Calculated properties

AlN (10-10) surface, otherwise clean, reaction H2O(g) + Cl* → OH* + HCl(g) (exchange with a surface group; the molecule's H atom bonds to the surface group's Cl atom, and the rest of the molecule stays on the surface) at a surface Al atom, H on an adjacent N, 1.23 nm² surface cell by r²SCAN+rVV10 (remark: the saddle may be that of another motion) => TS distance between the H and Cl atoms that become bonded 1.30 Å, TS bond length of the O–H bond that is cleaved 2.30 Å, TS bond length of the Al–Cl bond that is cleaved 3.48 Å, lower bound on the imaginary frequency of the transition state 59 cm-1